{"compound": "(101)-oriented α-cristobalite SiO2 with a single-silanol surface concentration of 4.9 × 10¹⁴ cm⁻²", "system": "C atom (in a molecule with no bond to the surface; bonded to H, 2 C and Hf; one of 5 alike) of intact adsorbed HfCp(NMe2)3, surface coverage 0.61 nm⁻²", "method": "PBEsol ΔSCF on r2SCAN+rVV10 geometries", "remark": "its lab check passed, but had no case like this", "core-level C 1s binding energy (from the vacuum level of the adsorbate-free surface, calibrated to one measured line) [eV]": 290.33}